Calculated properties

Crystal & Symmetry & Method & Remark & Formation energy [eV per atom] \\
\hline
ordered GaSe0.75S0.25 & No. 8 & BEEF-vdW & - & -0.63 \\
SiGe5N8 & Cc & vdW-DF-cx & doubtful: it includes the strain energy of another functional's geometry & -0.28 \\
AgBa2O4 & No. 139 & DFT-PBEsol & - & -1.68 \\
HgAsAlSeTe3 & P1 & mBEEF & - & -0.26 \\
ZrCd2O4 & No. 55 & DFT-PBEsol & - & -2.06 \\
InSnSb & F-43m & RPA@r2SCAN & - & 0.26 \\
NaPSe2 & No. 166 & DFT-PBEsol & - & -0.41 \\
Ga3In2Bi3Sb2 & C2 & DFT (r2SCAN) & - & -0.11 \\
GaNa2F5 & No. 123 & PBEsol+D3(BJ) & - & -2.62 \\
AlInS3 & No. 36 & DFT (r2SCAN) & doubtful: it includes the strain energy of another functional's geometry & -1.03 \\
CaTl2I4 & C2/m & DFT (LDA) & doubtful: it includes the strain energy of another functional's geometry & -1.28 \\
WAg2S4 & No. 121 & BEEF-vdW & doubtful: it relaxed to a cell whose proportions differ from the given one's by over 8% & -0.36 \\
ZrMoSe3Te & P3m1 & DFT (LDA) & - & -0.76 \\
InBNP & Pmc21 & MACE-MPA-0 (machine-learned potential) & - & -0.11 \\
ordered MoS0.5Se1.5 & No. 12 & rVV10 & - & -0.45 \\
InAl4P2N3 & R3m & DFT (r2SCAN) & - & -0.72 \\
PbSnS2 & C2/m & hybrid DFT (HSE06) & - & -0.46 \\
ReW2S5Te & No. 8 & r2SCAN-L & doubtful: it includes the strain energy of another functional's geometry & -0.60 \\
LiAu3Lu4 & No. 123 & hybrid DFT (HSE06) & - & -0.66 \\
ZrHf2Te4SSe & No. 8 & BEEF-vdW & - & -1.03 \\
Ti2HfS3Se3 & No. 156 & HSE06+D3(BJ) & doubtful: it includes the strain energy of another functional's geometry & -1.49 \\
InNaFr2F6 & No. 225 & DFT (r2SCAN) & - & -2.97 \\
CSi2Ge3 & Imm2 & DFT (r2SCAN) & - & 0.30 \\
SnPb2MgTe4 & No. 10 & DFT-PBEsol & - & -0.45 \\